{"formula": "TiNb2Mo5", "sg": "#139", "xc": "LDA (VWN)", "remark": "doubtful: it includes the strain energy of another functional's geometry", "energy of mixing ΔE_mix (reference states: Ti3Mo5 and Nb3Mo5, both in space group Im-3m) [meV atom⁻¹]": -5.628}